BiInSe2 (R-3m, #166) was studied in PET-OMAD-S (machine-learned potential), where its energy of formation equals -0.38 eV per atom.